MS2 run on LiTiZr2O6 (space group I4/m) (remark: doubtful: it includes the strain energy of another functional's geometry) finished: E_f = -2.9 eV/atom
PET-OMat-S (machine-learned potential) run on Cr2Mn4Al3 (space group P-3m1) finished: E_f = -0.2 eV/atom
MS-PBEl run on Ba2SrCaP2O (space group Cmme) finished: E_f = -1.7 eV/atom
PBEsol run on Re3Pt12Co (space group P4/mmm) finished: E_f = 0.0 eV/atom
MS0 run on NiAg4 (space group I4/mmm) (remark: doubtful: it includes the strain energy of another functional's geometry) finished: E_f = 0.2 eV/atom
RPA@PBEsol run on Cu5Si (space group C2/m) (remark: doubtful: it includes the strain energy of another functional's geometry) finished: E_f = 0.0 eV/atom
r2SCAN run on MnMgGe (space group I4mm) finished: E_f = 0.0 eV/atom
PET-OMat-S (machine-learned potential) run on CoCuP (space group F-43m) finished: E_f = -0.2 eV/atom
HSE06 run on BaTiBi2 (space group Cmcm) (remark: doubtful: it includes the strain energy of another functional's geometry) finished: E_f = -0.5 eV/atom
SCAN+rVV10 run on CuScSeTe (space group R3m) finished: E_f = -0.9 eV/atom
r2SCAN+rVV10 run on Ni2AgAl4 (space group R-3m) finished: E_f = -0.2 eV/atom
HSE06+D3(BJ) run on Ti2Pt3S4Se6 (space group P3m1) (remark: doubtful: it includes the strain energy of another functional's geometry) finished: E_f = -0.8 eV/atom
r2SCAN-L run on TiNiAgAl (space group F-43m) finished: E_f = -0.2 eV/atom
PET-MAD-S 1.6 (machine-learned potential) run on ordered Sr0.25Ca0.75Po (space group Pm-3m) finished: E_f = -1.7 eV/atom
WC run on Sr2Cu2HgO2Se2 (space group I4/mmm) (remark: doubtful: it includes the strain energy of another functional's geometry) finished: E_f = -1.1 eV/atom
PBEsol run on Y3ScO6 (space group R3) finished: E_f = -3.6 eV/atom
PBEsol run on HfNbMn2 (space group P4/mmm) finished: E_f = -0.2 eV/atom
LAK run on La2FeTe (space group R-3m) (remark: doubtful: it includes the strain energy of another functional's geometry) finished: E_f = -0.5 eV/atom
HSE06 run on La4Ti3O12 (space group R-3) finished: E_f = -3.5 eV/atom
r2SCAN run on MoCo5 (space group Cmmm) (remark: doubtful: it includes the strain energy of another functional's geometry) finished: E_f = 0.2 eV/atom
PBEsol run on Nb2Ni3 (space group I4/mmm) finished: E_f = -0.1 eV/atom
PET-OMat-S (machine-learned potential) run on HfTiW2C3 (space group Cm) finished: E_f = -0.5 eV/atom
SevenNet-l3i5 (machine-learned potential) run on BaAl2SnO6 (space group P4/mmm) finished: E_f = -2.2 eV/atom
LDA run on ZnSnSeTe (space group P3m1) (remark: doubtful: it includes the strain energy of another functional's geometry) finished: E_f = -0.3 eV/atom